First-principles data

Compound & Symmetry & Case & Functional & Remark & Result \\
\hline
omega-Ti & - & uniaxial [11$\bar{2}$0] strain of -0.5% & GGA-PBE & - & near-Fermi-level density of states (DOS, window half-width ≈ 0.2 eV) 0.979 states/eV per atom; mean Fermi speed 2.217 10⁵ m/s; strain energy 0.223 meV atom⁻¹; axial stress under uniaxial loading (tensile positive) -0.795 GPa \\
cubic Ni$_{2}$PdSn & Fm$\bar{3}$m & in the Ni$_{2}$CuSn lattice & LDA & - & near-Fermi-level density of states (DOS, window half-width ≈ 0.2 eV) 0.508 states/eV per atom; mean Fermi speed 6.472 10⁵ m/s; maximum site-projected spin moment 0.000 Bohr magnetons \\
MoTaS$_{4}$ & - & atomically thin sheet, in the MoReS$_{4}$ lattice & LDA & - & near-Fermi-level density of states (DOS, window half-width ≈ 0.2 eV) 0.542 states/eV per atom \\
trigonal PdAuSn$_{2}$ & P$\bar{3}$m1 & uniaxial [0001] strain of +2% & GGA-PBE & - & near-Fermi-level density of states (DOS, window half-width ≈ 0.2 eV) 0.352 states/eV per atom; mean Fermi speed 9.546 10⁵ m/s; strain energy 2.106 meV atom⁻¹; axial stress under uniaxial loading (tensile positive) 1.753 GPa \\
hexagonal ZrHfS$_{4}$ & P$\bar{6}$m2 & in the ZrMoS$_{4}$ lattice & GGA-PBE & doubtful & near-Fermi-level density of states (DOS, window half-width ≈ 0.2 eV) 0.115 states/eV per atom \\
trigonal InGa$_{2}$P$_{2}$Bi & P3m1 & - & LDA & - & near-Fermi-level density of states (DOS, window half-width ≈ 0.2 eV) 0.074 states/eV per atom \\
ZrNbO4 & R-3m & -1.5% uniaxial strain along [11-20] & GGA-PBEsol & - & near-Fermi-level density of states (DOS, window half-width ≈ 0.2 eV) 0.918 states/eV per atom; strain energy 1.247 meV atom⁻¹; axial stress under uniaxial loading (tensile positive) -2.204 GPa \\
rhombohedral TiNbCN & R3m & - & revTPSS & - & near-Fermi-level density of states (DOS, window half-width ≈ 0.2 eV) 0.340 states/eV per atom; mean Fermi speed 6.376 10⁵ m/s \\
monoclinic TiSSe & P2/m & in the HfSSe lattice & GGA-PBE & doubtful & near-Fermi-level density of states (DOS, window half-width ≈ 0.2 eV) 0.175 states/eV per atom \\
cubic ReNiGe & F$\bar{4}$3m & - & GGA-PBEsol & - & near-Fermi-level density of states (DOS, window half-width ≈ 0.2 eV) 1.587 states/eV per atom; mean Fermi speed 1.498 10⁵ m/s; spin polarisation near the Fermi level -37.10 %; maximum site-projected spin moment 0.699 Bohr magnetons \\
monoclinic NiAgCu$_{4}$ & Pm & - & GGA-PBE & - & near-Fermi-level density of states (DOS, window half-width ≈ 0.2 eV) 0.391 states/eV per atom \\
AlInGa2Sb4 & P222 & - & WC & doubtful & near-Fermi-level density of states (DOS, window half-width ≈ 0.2 eV) 0.397 states/eV per atom \\